MgSi12O24 (P1, no. 1), spin polarisation off / r²SCAN / formation energy from the elements: -2.8 eV atom⁻¹
Sr4ZrN4 (P-1, no. 2) / r²SCAN / cell volume per atom: 20 A^3/atom